[GGA-PBE] PbGeS2, 2D slab (remark: doubtful: the cell and its end members may not have kept one structure): ΔE_mix vs. isostructural 2D PbS and 2D GeS = 28.12 meV atom⁻¹